First-principles data

FeCl₂ (101̄4) surface, reaction Fe* + 2 Cl* + TMEDA(g) → Fe vacancy + FeCl2(TMEDA)(g) (TMEDA = tetramethylethylenediamine) at a top Fe atom (originally bonded to 5 Cl), 1.50 nm² cell by HSE06-D3(BJ)//r²SCAN+rVV10 (remark: not checked against measurements; includes a rearrangement of the surface; the vacancy's form may be peculiar to r2SCAN+rVV10) → ΔE_rxn per atom removed (overall reaction) 1.37 eV
CaF2(111), reaction Ca* + 2 F* + SiH4(g) → Ca vacancy + CaHF(g) + SiH3F(g) at a top Ca atom (originally bonded to 7 F), 1.52 nm² cell by RPBE//r²SCAN+rVV10 (remark: r2SCAN+rVV10 missed its lab check on which materials etch) → ΔE_rxn per atom removed (overall reaction) 5.93 eV
bulk ZnF₂ crystal [P42/mnm], etch reaction ZnF2(s) + 2 PEt3(g) → ZnF2(PEt3)2(g) by HSE06-D3(BJ)//r²SCAN+rVV10 (remark: only r2SCAN+rVV10 has a lab check's verdict) → ΔE_rxn per atom removed (overall reaction) 0.31 eV
bulk GaF₃ crystal [R-3c], etch reaction GaF3(s) + iPrOH(g) → GaF2(OiPr)(g) + HF(g) by RPBE//r²SCAN+rVV10 (remark: only r2SCAN+rVV10 has a lab check's verdict) → ΔE_rxn per atom removed (overall reaction) 1.38 eV
NiF₂ (110) surface, reaction Ni* + 2 F* + HI(g) → Ni vacancy + NiFI(g) + HF(g) at a top Ni atom (originally bonded to 5 F), 1.20 nm² cell by ωB97M-V//r²SCAN+rVV10 (remark: r2SCAN+rVV10 missed its lab check on which materials etch) → ΔE_rxn per atom removed (overall reaction) 4.92 eV
HfF₄ (1̄11) surface, reaction Hf* + 4 F* + 2 H2(g) → Hf vacancy + HfH2F2(g) + 2 HF(g) at a top Hf atom (originally bonded to 6 F), 1.78 nm² cell by r²SCAN+rVV10 (remark: this method missed its lab check on which materials etch) → ΔE_rxn per atom removed (overall reaction) 7.47 eV
bulk AlF3 [R-3c], etch reaction AlF3(s) + 2 CF3COOH(g) → AlF(CF3COO)2(g) + 2 HF(g) by ωB97M-V//r²SCAN+rVV10 (remark: only r2SCAN+rVV10 has a lab check's verdict) → ΔE_rxn per atom removed (overall reaction) 3.20 eV
SnF₄ (001) surface, reaction Sn* + 4 F* + 3 Hdmae(g) → Sn vacancy + SnF(dmae)3(g) + 3 HF(g) (dmae = 2-dimethylaminoethoxide) at a top Sn atom (originally bonded to 6 F), 1.65 nm² cell by RPBE//r²SCAN+rVV10 (remark: r2SCAN+rVV10 missed its lab check on which materials etch) → ΔE_rxn per atom removed (overall reaction) 2.16 eV
CrF3(01-12) at its fivefold site, reaction Cr* + 3 F* + 3 SiCl4(g) → Cr vacancy + CrCl3(g) + 3 SiFCl3(g) at a top Cr atom (originally bonded to 5 F), 1.27 nm² cell by r²SCAN+rVV10 (remark: this method missed its lab check on which materials etch; includes a rearrangement of the surface) → ΔE_rxn per atom removed (overall reaction) 4.29 eV
bulk NiO crystal [Fm-3m], etch reaction NiO(s) + 2 HCl(g) + 2 NH3(g) → NiCl2(NH3)2(g) + H2O(g) by rev-vdW-DF2//r²SCAN+rVV10 (remark: only r2SCAN+rVV10 has a lab check's verdict; another spin state is close in energy) → ΔE_rxn per atom removed (overall reaction) -2.10 eV
fluorinated rutile SnO₂(110) (9.3 F/nm²), reaction Sn* + 4 F* + 3 SiBr4(g) → Sn vacancy + SnFBr3(g) + 3 SiFBr3(g) at a top Sn atom (originally bonded to 5 O and 1 F), 1.29 nm² cell by ωB97M-V//r²SCAN+rVV10 (remark: r2SCAN+rVV10 missed its lab check on which materials etch; sensitive to the slab's thickness) → ΔE_rxn per atom removed (overall reaction) 2.65 eV
bulk LaF₃ crystal [P-3c1], etch reaction LaF3(s) + Htfac(g) → LaF2(tfac)(g) + HF(g) (tfac = trifluoroacetylacetonate) by RPBE//r²SCAN+rVV10 (remark: only r2SCAN+rVV10 has a lab check's verdict) → ΔE_rxn per atom removed (overall reaction) 2.15 eV
bulk Ga₂O₃ crystal [C2/m], etch reaction 1/2 Ga2O3(s) + 3 HCl(g) + 2 THF(g) → GaCl3(THF)2(g) + 1.5 H2O(g) by rev-vdW-DF2//r²SCAN+rVV10 (remark: only r2SCAN+rVV10 has a lab check's verdict) → ΔE_rxn per atom removed (overall reaction) -1.72 eV
bulk PdCl₂ crystal [Pnnm], etch reaction PdCl2(s) + 2 H2(g) → PdH2(g) + 2 HCl(g) by rev-vdW-DF2//r²SCAN+rVV10 (remark: only r2SCAN+rVV10 has a lab check's verdict) → ΔE_rxn per atom removed (overall reaction) 3.05 eV
glassy HfOF₂, reaction Hf* + 4 F* + 2 Sn(acac)2(g) → Hf vacancy + HfF2(acac)2(g) + 2 SnF(acac)(g) at a top Hf atom (originally bonded to 6 F), 1.39 nm² cell by ωB97M-V//r²SCAN+rVV10 (remark: r2SCAN+rVV10 missed its lab check on which materials etch; one site of one small amorphous model) → ΔE_rxn per atom removed (overall reaction) 2.01 eV
fluorinated anatase TiO2(101), with 10.3 F per nm², reaction Ti* + 4 F* + 2 NH3(g) → Ti vacancy + TiF4(NH3)2(g) at a top Ti atom (originally bonded to 4 O and 2 F), 1.16 nm² cell by RPBE//r²SCAN+rVV10 (remark: not checked against measurements) → ΔE_rxn per atom removed (overall reaction) 0.42 eV
fluorinated monoclinic ZrO2(-111), with 18.0 F per nm², reaction Zr* + 4 F* + 3 HCl(g) → Zr vacancy + ZrFCl3(g) + 3 HF(g) at a top Zr atom (originally bonded to 6 F; already out on the surface, 6.4 Å from its lattice site), in a rebuilt form of the surface, 1.33 nm² cell by HSE06-D3(BJ)//r²SCAN+rVV10 (remark: r2SCAN+rVV10 missed its lab check on which materials etch; the surface has many rebuilt forms, and lower ones may exist; the surface is metastable, as it has a lower form) → ΔE_rxn per atom removed (overall reaction) 2.89 eV
amorphous SiO₂ (1.4 free OH per nm²), reaction Si* + 4 Hhfac(g) → Si vacancy holding 4 H + Si(hfac)4(g) at a top Si atom (originally bonded to 4 O), 1.45 nm² cell by rev-vdW-DF2//r²SCAN+rVV10 (remark: r2SCAN+rVV10 missed its lab check on which materials etch; a state may be metastable; another Si also takes a fifth neighbour, which the equation doesn't show; one patch of a glass that a learned potential made; the site is in a strained three-membered ring; the surface is metastable, as it has a lower form) → ΔE_rxn per atom removed (overall reaction) -1.13 eV
glassy ZrF₄, reaction Zr* + 4 F* + 3 Sn(acac)2(g) → Zr vacancy + ZrF(acac)3(g) + 3 SnF(acac)(g) at a top Zr atom (originally bonded to 6 F), 1.39 nm² cell by rev-vdW-DF2//r²SCAN+rVV10 (remark: r2SCAN+rVV10 missed its lab check on which materials etch; one site of one small amorphous model) → ΔE_rxn per atom removed (overall reaction) 1.70 eV
bulk MnCl₂ crystal [R-3m], etch reaction MnCl2(s) + CNCH3(g) → MnCl2(CNCH3)(g) by HSE06-D3(BJ)//r²SCAN+rVV10 (remark: only r2SCAN+rVV10 has a lab check's verdict) → ΔE_rxn per atom removed (overall reaction) 1.46 eV
MgF2(110), reaction Mg* + 2 F* + CF3COOH(g) → Mg vacancy + MgF(CF3COO)(g) + HF(g) at a top Mg atom (originally bonded to 5 F), 1.58 nm² cell by HSE06-D3(BJ)//r²SCAN+rVV10 (remark: r2SCAN+rVV10 missed its lab check on which materials etch) → ΔE_rxn per atom removed (overall reaction) 5.49 eV
fluorinated α-Al₂O₃(0001) with 10.2 F/nm², reaction Al* + 3 F* + Hacnac(g) → Al vacancy + AlF2(acnac)(g) + HF(g) (acnac = 4-iminopent-2-en-2-olate) at a top Al atom (originally bonded to 3 F and 3 O), in a rebuilt form of the surface, 1.37 nm² cell by ωB97M-V//r²SCAN+rVV10 (remark: r2SCAN+rVV10 missed its lab check on which materials etch; the surface has many rebuilt forms, and lower ones may exist) → ΔE_rxn per atom removed (overall reaction) 3.58 eV
ScF3(100) at its sixfold site, reaction Sc* + 3 F* + 2 Ga(NMe2)3(g) → Sc vacancy + ScF(NMe2)2(g) + 2 GaF(NMe2)2(g) at a top Sc atom (originally bonded to 6 F), 1.62 nm² cell by rev-vdW-DF2//r²SCAN+rVV10 (remark: r2SCAN+rVV10 missed its lab check on which materials etch; includes a rearrangement of the surface; the vacancy's form may be peculiar to r2SCAN+rVV10) → ΔE_rxn per atom removed (overall reaction) 5.46 eV
bulk LaCl3 [P63/m], etch reaction LaCl3(s) + 3 iPrOH(g) → La(OiPr)3(g) + 3 HCl(g) by HSE06-D3(BJ)//r²SCAN+rVV10 (remark: only r2SCAN+rVV10 has a lab check's verdict) → ΔE_rxn per atom removed (overall reaction) 5.47 eV